First-principles data

amorphous SiO2 bearing 4.1 OH groups per square nanometer, surface O atom (bonded to Si, and to Al of the adsorbate; 0.1 Å above the adsorbate-free surface's top heavy atom) beside the adsorbed product of the step O-H* + AlMe2(OiPr) → O-AlMe(OiPr)* + CH4, 0.69 nm⁻² coverage; r2SCAN+rVV10 (remark: one small patch, and a learned potential made the glass; the surface is metastable, as it has a lower form; the product may have lower forms); bonded O–Si distance 1.57 angstrom; bond length between surface O and adsorbate Al 1.73 angstrom
Si0.5Ge0.5(100), with OH on each dimer's Si and H on its Ge, on alternate sides of the row, surface O atom (bonded to Si, and to Zr of the adsorbate; 0.1 Å above the adsorbate-free surface's top heavy atom) beside reacted ZrCp(NMe2)3 (turned into C11H24N3Zr (with H from the slab, on O)), coverage 0.82 per nm²; r2SCAN+rVV10 (remark: one random arrangement of the alloy; other products may be lower); bonded O–Si distance 1.61 angstrom; bond length between surface O and adsorbate Zr 2.08 angstrom
β-Si3N4(0001) with 6.0 OH and 6.0 NH per nm², surface O atom (bonded to Si; accepting 3 H bonds from N; level with the adsorbate-free surface's top heavy atom) beside reacted Ta(NtBu)(NEt2)3 (turned into C16H40N4Ta (with H from the slab, with no bond to the surface)), coverage 0.67 per nm²; r2SCAN+rVV10 (remark: the surface is metastable, as it has a lower form; other products may be lower); bonded O–Si distance 1.58 angstrom; minimum H-to-acceptor distance in H-bonds accepted from nitrogen donors 1.55 angstrom